First-principles data

Calculations on a sheet of In2SeS (R3m) (1 layer) with BLYP+D3 yield an energy of formation of -0.61 eV/atom.
With revTPSS, we obtain for a sheet of WMoTe<sub>4</sub> (Cm) (2 monolayers) (remark: doubtful) an electron affinity of 3.86 eV.
With DFT-PBE, we obtain for MnNbO<sub>4</sub>(100) surface (I-4m2) (7.9 Å slab) a largest spin moment on one atom of 3.149 μB.
When BN (cubic, F-43m) is measured, the electron affinity is -0.3 eV. With hybrid DFT (HSE06), we obtain for a sheet of r-BN (R3m) (4 layers) (remark: doubtful) an electron affinity of 1.32 eV.
With DFT-PBE, we obtain for Zn<sub>2</sub>SSe(11-20) surface (R3m) (5.8 Å slab) an electron affinity of 3.60 eV.
Calculations on Hf<sub>2</sub>Zr<sub>2</sub>N<sub>3</sub> (R3m) with PET-MAD-S 1.6 (machine-learned potential) (remark: without LO-TO splitting) yield a top optical phonon of 572 cm-1.
Calculations on a neutral missing As atom (site 1 of 2) in Sn<sub>4</sub>As<sub>3</sub> (R-3m) (28-site supercell) with DFT-PBEsol yield a density of states within about 0.4 eV of the Fermi level of 0.375 states/eV per atom.
As measured, SnO2 (P42/mnm) has an electron affinity of 4.8 eV. Calculations on the (001) surface of pyrite-type SnO2 (Pa-3) (7.7 Å film) with PBE+D3 yield an electron affinity of 6.89 eV.
With DFT (r2SCAN), we obtain for BaPd2As2 (P4/mmm) (remark: doubtful) a density of states within about 0.4 eV of the Fermi level of 0.365 states/eV per atom.
With DFT (LDA), we obtain for YScAl<sub>2</sub>O<sub>6</sub> (R3) an energy of formation of -3.55 eV/atom.
Calculations on Ta substituting for Ti in half-Heusler TiPtSn (sublattice concentration 1/8) with PET-OMat-S+D3(BJ) (machine-learned potential) yield a substitution energy of 1.19 eV.
With DFT (r2SCAN), we obtain for neutral antisite Ni on the Al sublattice (site 2 of 2) in Ni<sub>3</sub>Al<sub>4</sub> (P-1) (35-site supercell) a density of states within about 0.4 eV of the Fermi level of 0.530 states/eV per atom.
Experiment gives Ni3Sn (P63/mmc) a = 5.29, c = 4.24 Å (DO19). Calculations on Ni<sub>3</sub>Sn (P6<sub>3</sub>/mmc) with DFT-PBEsol yield a lattice constant a of 5.231 Å, a lattice constant c of 4.193 Å, a density of 9.852 g/cm³, a mean distance to the nearest neighbour of 2.532 Å and a shortest distance between two atoms of 2.504 Å.
With DFT (LDA), we obtain for Zr<sub>2</sub>Si(100) surface (I4/mcm) (9.8 Å slab) a density of states within about 0.2 eV of the Fermi level of 0.790 states/eV per atom.
With DFT (r2SCAN), we obtain for AlB<sub>2</sub>N<sub>3</sub>(010) surface (Cc) (4.0 Å slab) a mean distance to the nearest neighbour of 1.471 Å, a distance between the film's outermost nuclei of 3.790 Å and a shortest distance between two atoms of 1.339 Å.
With DFT-PBE, we obtain for SrLaBi (I4/mmm) a lattice constant a of 4.894 Å, a lattice constant c of 18.52 Å, a density of 6.523 g/cm³, a mean distance to the nearest neighbour of 3.479 Å and a shortest distance between two atoms of 3.461 Å.
Calculations on P substituting for C (site 4 of 6) in NbSi<sub>5</sub>C<sub>6</sub> (P3m1) (sublattice concentration 1/24) with DFT-PBE (remark: doubtful: it includes the strain energy of another functional's geometry) yield a substitution energy of 1.49 eV.
Calculations on a neutral missing Te atom (site 3 of 6) in a sheet of ScInSb<sub>2</sub>Te<sub>6</sub> (20-site supercell) with DFT-PBEsol (remark: doubtful) yield a work function of 4.30 eV.
Calculations on a neutral native Al interstitial in SC16 AlAs (32-atom supercell, Al-rich conditions) with PBE+D3 (remark: doubtful: it includes the strain energy of another functional's geometry) yield a defect formation energy of 2.52 eV.
In the lab, ZrO2 (tetragonal, P42/nmc) shows a mean surface energy of 0.9 J/m² (nanostructure, surface enthalpy, nanocrystalline samples, area from XRD crystallite size, oxide melt solution calorimetry). Calculations on ZrO<sub>2</sub>(100) surface (P4<sub>2</sub>/nmc) (5.4 Å slab) with SevenNet-0 (machine-learned potential) yield a surface energy of 1.45 J/m2.
Calculations on the (111) surface of L12 LaSn3 (Pm-3m) (10.9 Å film) with DFT-PBEsol yield a surface energy of 0.65 J/m2.
Calculations on neutral O at an interstitial site in Hg<sub>2</sub>ZnTe<sub>3</sub> (C2) (24-atom cell, μ<sub>i</sub> = μ<sub>i</sub>(pure element)) with DFT (r2SCAN) yield a defect formation energy of -0.99 eV.
Calculations on Ti<sub>2</sub>GeSi<sub>3</sub>(100) surface (C2) (6.3 Å slab) with DFT-PBEsol yield a density of states within about 0.2 eV of the Fermi level of 0.655 states/eV per atom.
With r2SCAN+D3(BJ), we obtain for Sc<sub>4</sub>O<sub>3</sub>Se<sub>2</sub>S(100) surface (C2) (4.4 Å slab) an ionization energy of 5.60 eV.